First-principles data

Formula, System, Method, Remark, Energy change on moving the solute from a substitutional site in bulk W to the segregation site [eV]
Si at the Σ11 (113)[1-10] symmetric tilt grain boundary in bcc W, "substituting for W 1.4 Å from the boundary plane, one solute atom per 1.00 nm²", r2SCAN, this method missed its lab check, -1.09